[ωB97M-V//ωB97X-D3(BJ)] reactant complex of the gas-phase reaction Ru(chd)(CO)2 + Si(NH2)(OSiH3)3 → RuH(NHSi(OSiH3)3)(chd)(CO)2, singlet; second reactant: a molecular model of an amino group on oxide; surface modeled: silicon oxynitride; chd: 1,3-cyclohexadiene (remark: not checked against measurements): ΔH(298 K) relative to separated reactants = -131.3 kJ/mol